Relaxed structures from a DFT study of aniline adsorbed on Ge(110), with one H on each top Ge atom

They can include metastable forms and reference structures, such as a clean host or a free molecule. Learned potentials proposed many of the starting structures, and made any amorphous part.

A slab (C6Ge60H31N), relaxed in r2SCAN+rVV10 with the first 24 atoms held:
98
Lattice="11.9997 0 0 0 11.3135 0 0 0 31" pbc="T T F"
H 2 0.518 5
H 6 0.518 5
H 10 0.518 5
H 0 3.724 5
H 4 3.724 5
H 8 3.724 5
H 2 6.175 5
H 6 6.175 5
H 10 6.175 5
H 0 9.381 5
H 4 9.381 5
H 8 9.381 5
Ge 2 1.414 6.253
Ge 6 1.414 6.253
Ge 10 1.414 6.253
Ge 0 2.828 6.253
Ge 4 2.828 6.253
Ge 8 2.828 6.253
Ge 2 7.071 6.253
Ge 6 7.071 6.253
Ge 10 7.071 6.253
Ge 0 8.485 6.253
Ge 4 8.485 6.253
Ge 8 8.485 6.253
Ge 2 -0.001 8.234
Ge 10 -0.001 8.234
Ge 0 4.243 8.234
Ge 3.999 4.245 8.231
Ge 8.001 4.245 8.231
Ge 1.999 5.657 8.233
Ge 6 5.656 8.234
Ge 10.001 5.657 8.233
Ge 0 9.899 8.234
Ge 3.999 9.899 8.234
Ge 8.001 9.899 8.234
Ge 6 11.31 8.227
Ge 2 1.414 10.227
Ge 6 1.416 10.21
Ge 10 1.414 10.227
Ge 0 2.83 10.228
Ge 4 2.83 10.22
Ge 8 2.83 10.22
Ge 2 7.07 10.227
Ge 6 7.07 10.227
Ge 9.999 7.07 10.227
Ge 0 8.485 10.227
Ge 4 8.486 10.228
Ge 8 8.486 10.228
Ge 2.001 0 12.222
Ge 6 0.019 12.206
Ge 9.999 0 12.222
Ge 0 4.244 12.223
Ge 4 4.237 12.218
Ge 7.999 4.236 12.218
Ge 2.003 5.655 12.221
Ge 6 5.652 12.22
Ge 9.997 5.655 12.221
Ge 0 9.9 12.22
Ge 4.007 9.907 12.217
Ge 7.993 9.907 12.217
Ge 2.001 1.426 14.198
Ge 6 1.414 14.2
Ge 9.999 1.426 14.198
Ge 0 2.811 14.195
Ge 4.005 2.802 14.188
Ge 7.994 2.802 14.189
Ge 2.005 7.09 14.19
Ge 6 7.092 14.188
Ge 9.995 7.091 14.19
Ge 0 8.469 14.192
Ge 4.002 8.481 14.193
Ge 7.997 8.481 14.193
H 5.999 0.45 15.39
H 0 3.708 15.449
H 3.986 3.731 15.42
H 8.013 3.73 15.421
H 2.009 6.196 15.446
H 6 6.194 15.447
H 9.991 6.196 15.446
H 0 9.365 15.446
H 4.008 9.376 15.448
H 7.992 9.376 15.448
H 2.002 0.529 15.451
H 9.998 0.529 15.451
H 5.165 4.266 17.323
H 6.839 4.263 17.325
H 3.852 2.284 17.746
H 8.143 2.276 17.748
C 5.998 2.453 17.724
N 6 3.837 17.689
C 4.791 1.741 17.774
C 7.202 1.736 17.776
C 4.795 0.358 17.872
C 7.192 0.353 17.874
C 5.992 10.964 17.92
H 3.85 11.141 17.907
H 8.135 11.133 17.91
H 5.99 9.884 17.993

A slab (C6Ge60H31N), relaxed in r2SCAN+rVV10 with the first 24 atoms held:
98
Lattice="11.9997 0 0 0 11.3135 0 0 0 31" pbc="T T F"
H 2 0.518 5
H 6 0.518 5
H 10 0.518 5
H 0 3.724 5
H 4 3.724 5
H 8 3.724 5
H 2 6.175 5
H 6 6.175 5
H 10 6.175 5
H 0 9.381 5
H 4 9.381 5
H 8 9.381 5
Ge 2 1.414 6.253
Ge 6 1.414 6.253
Ge 10 1.414 6.253
Ge 0 2.828 6.253
Ge 4 2.828 6.253
Ge 8 2.828 6.253
Ge 2 7.071 6.253
Ge 6 7.071 6.253
Ge 10 7.071 6.253
Ge 0 8.485 6.253
Ge 4 8.485 6.253
Ge 8 8.485 6.253
Ge 2 -0.001 8.233
Ge 0 4.242 8.235
Ge 4 4.242 8.235
Ge 8 4.245 8.226
Ge 2 5.656 8.234
Ge 6 5.657 8.232
Ge 10.001 5.657 8.232
Ge 0.001 9.899 8.233
Ge 3.999 9.899 8.233
Ge 8 9.899 8.235
Ge 5.999 11.311 8.233
Ge 10.001 11.31 8.232
Ge 2.001 1.411 10.227
Ge 6.001 1.409 10.226
Ge 9.999 1.409 10.225
Ge 0 2.825 10.227
Ge 4.001 2.826 10.227
Ge 8 2.824 10.206
Ge 2 7.071 10.228
Ge 6 7.072 10.224
Ge 10.001 7.072 10.224
Ge 0.001 8.488 10.227
Ge 4 8.488 10.228
Ge 8 8.488 10.231
Ge 2.001 0.002 12.225
Ge 6.002 0.008 12.231
Ge 9.999 0.009 12.23
Ge 0 4.238 12.221
Ge 4.001 4.238 12.222
Ge 8 4.225 12.195
Ge 6.006 5.645 12.207
Ge 9.995 5.645 12.205
Ge 2 5.652 12.219
Ge 4.004 9.904 12.221
Ge 8.001 9.902 12.229
Ge 11.997 9.905 12.221
Ge 2 1.434 14.198
Ge 6.012 1.443 14.204
Ge 9.989 1.444 14.204
Ge 4.004 2.815 14.201
Ge 8 2.838 14.189
Ge 11.997 2.816 14.201
Ge 2 7.083 14.19
Ge 5.998 7.071 14.181
Ge 10.003 7.072 14.178
Ge 4.003 8.465 14.187
Ge 8.001 8.455 14.196
Ge 11.998 8.466 14.186
H 2 0.534 15.449
H 6.016 0.537 15.45
H 9.987 0.535 15.447
H 0.004 3.721 15.449
H 7.997 3.82 15.364
H 1.999 6.191 15.447
H 5.987 6.164 15.431
H 10.016 6.164 15.427
H 4.012 9.353 15.448
H 11.988 9.353 15.447
H 3.999 3.719 15.451
H 8.001 9.337 15.463
H 7.164 6.789 17.503
H 8.838 6.816 17.464
H 10.222 2.372 17.733
H 10.185 4.832 17.739
H 8.1 1.08 17.77
C 8.083 2.162 17.774
H 5.938 2.302 17.831
C 6.873 2.85 17.808
C 9.27 2.889 17.754
C 6.844 4.237 17.809
C 9.253 4.276 17.755
H 5.896 4.763 17.834
C 8.037 4.972 17.777
N 8.016 6.356 17.823

A slab (C6Ge60H31N), relaxed in r2SCAN+rVV10 with the first 24 atoms held:
98
Lattice="11.9997 0 0 0 11.3135 0 0 0 31" pbc="T T F"
H 2 0.518 5
H 6 0.518 5
H 10 0.518 5
H 0 3.724 5
H 4 3.724 5
H 8 3.724 5
H 2 6.175 5
H 6 6.175 5
H 10 6.175 5
H 0 9.381 5
H 4 9.381 5
H 8 9.381 5
Ge 2 1.414 6.253
Ge 6 1.414 6.253
Ge 10 1.414 6.253
Ge 0 2.828 6.253
Ge 4 2.828 6.253
Ge 8 2.828 6.253
Ge 2 7.071 6.253
Ge 6 7.071 6.253
Ge 10 7.071 6.253
Ge 0 8.485 6.253
Ge 4 8.485 6.253
Ge 8 8.485 6.253
Ge 2 0.001 8.232
Ge 6 0.001 8.232
Ge 10 0 8.235
Ge -0.001 4.244 8.232
Ge 4 4.244 8.235
Ge 8.001 4.244 8.232
Ge 1.999 5.655 8.234
Ge 6.001 5.655 8.234
Ge 10 5.657 8.233
Ge 0 9.9 8.235
Ge 4 9.903 8.225
Ge 8 9.9 8.235
Ge 1.999 1.419 10.222
Ge 6 1.419 10.221
Ge 10 1.418 10.227
Ge 0 2.835 10.227
Ge 4 2.835 10.233
Ge 8 2.835 10.227
Ge 2.002 7.066 10.228
Ge 5.998 7.067 10.228
Ge 10 7.07 10.227
Ge 0.002 8.483 10.227
Ge 4 8.483 10.205
Ge 7.999 8.483 10.227
Ge 4 4.238 12.24
Ge 0.004 4.251 12.222
Ge 7.996 4.252 12.222
Ge 2.006 5.665 12.234
Ge 5.994 5.665 12.234
Ge 10 5.66 12.224
Ge 0.002 9.901 12.218
Ge 4 9.893 12.187
Ge 7.998 9.901 12.218
Ge 2.004 11.311 12.205
Ge 5.996 11.311 12.204
Ge 10 11.312 12.217
Ge 1.998 1.412 14.187
Ge 6.003 1.412 14.185
Ge 10 1.431 14.186
Ge 0.006 2.808 14.185
Ge 4 2.79 14.211
Ge 7.995 2.809 14.184
Ge 2.013 7.109 14.202
Ge 5.986 7.11 14.203
Ge 9.999 7.096 14.194
Ge 0.003 8.478 14.197
Ge 3.999 8.509 14.18
Ge 7.997 8.479 14.197
H 1.971 0.497 15.425
H 6.031 0.495 15.422
H 9.999 0.537 15.444
H 0.009 3.698 15.445
H 7.99 3.697 15.445
H 9.999 6.198 15.449
H 8.004 9.382 15.448
H 11.995 9.381 15.448
H 3.998 9.488 15.357
H 4.001 3.686 15.468
H 2.021 6.215 15.458
H 5.979 6.215 15.458
N 4.022 0.93 17.606
H 6.17 10.689 17.728
C 4.025 10.863 17.741
H 6.169 8.231 17.834
C 2.828 8.763 17.849
C 5.224 8.763 17.822
C 2.821 10.149 17.789
C 5.23 10.149 17.764
H 1.88 10.688 17.773
H 3.186 1.403 17.907
H 4.865 1.404 17.888
H 4.027 6.974 17.899
C 4.027 8.056 17.86
H 1.884 8.23 17.881

A slab (C6Ge60H31N), relaxed in r2SCAN+rVV10 with the first 24 atoms held:
98
Lattice="11.9997 0 0 0 11.3135 0 0 0 31" pbc="T T F"
H 2 0.518 5
H 6 0.518 5
H 10 0.518 5
H 0 3.724 5
H 4 3.724 5
H 8 3.724 5
H 2 6.175 5
H 6 6.175 5
H 10 6.175 5
H 0 9.381 5
H 4 9.381 5
H 8 9.381 5
Ge 2 1.414 6.253
Ge 6 1.414 6.253
Ge 10 1.414 6.253
Ge 0 2.828 6.253
Ge 4 2.828 6.253
Ge 8 2.828 6.253
Ge 2 7.071 6.253
Ge 6 7.071 6.253
Ge 10 7.071 6.253
Ge 0 8.485 6.253
Ge 4 8.485 6.253
Ge 8 8.485 6.253
Ge 2.002 -0.001 8.234
Ge 0.002 4.245 8.232
Ge 4.001 4.243 8.234
Ge 8 4.245 8.231
Ge 2.002 5.657 8.233
Ge 6 5.657 8.233
Ge 10.001 5.656 8.234
Ge 0.002 9.899 8.233
Ge 4.001 9.899 8.235
Ge 8.001 9.899 8.233
Ge 6 11.312 8.234
Ge 10.001 11.31 8.226
Ge 2.001 1.414 10.227
Ge 6.002 1.415 10.226
Ge 10.002 1.416 10.208
Ge 0.002 2.83 10.223
Ge 4.001 2.83 10.228
Ge 8.002 2.83 10.221
Ge 2.002 7.067 10.228
Ge 6.002 7.068 10.228
Ge 10.003 7.069 10.228
Ge 0.004 8.485 10.226
Ge 4.002 8.485 10.229
Ge 8.002 8.484 10.226
Ge 2 0.002 12.223
Ge 10.003 0.012 12.197
Ge 0.001 4.232 12.226
Ge 4.002 4.244 12.224
Ge 8.006 4.237 12.219
Ge 1.998 5.653 12.224
Ge 6.006 5.653 12.223
Ge 10.005 5.654 12.224
Ge 4.001 9.902 12.221
Ge 8.009 9.904 12.214
Ge 11.997 9.904 12.214
Ge 6.005 11.312 12.219
Ge 1.999 1.427 14.202
Ge 6.006 1.431 14.192
Ge 10.007 1.401 14.191
Ge 4 2.811 14.196
Ge 8.019 2.799 14.188
Ge 11.992 2.802 14.202
Ge 1.997 7.091 14.191
Ge 6.008 7.092 14.19
Ge 10.004 7.091 14.193
Ge 0 8.482 14.192
Ge 4.002 8.469 14.191
Ge 8.007 8.48 14.191
H 9.993 0.434 15.378
H 6.005 0.523 15.442
H 8.024 3.724 15.425
H 11.987 3.717 15.441
H 1.995 6.198 15.448
H 6.011 6.198 15.447
H 4.003 9.365 15.447
H 8.008 9.378 15.444
H 11.999 9.383 15.442
H 2.007 0.527 15.453
H 4.008 3.707 15.451
H 10.003 6.198 15.451
H 6.832 1.392 17.632
H 7.553 2.901 17.568
H 0.157 2.144 17.709
C 11.384 0.142 17.796
C 8.854 1.363 17.847
C 11.267 1.527 17.759
C 10.02 2.136 17.779
H 9.941 3.219 17.75
H 0.359 10.985 17.776
N 7.608 1.963 17.93
H 10.298 9.602 17.886
H 8.081 10.671 17.942
C 10.227 10.684 17.86
C 8.977 11.281 17.888
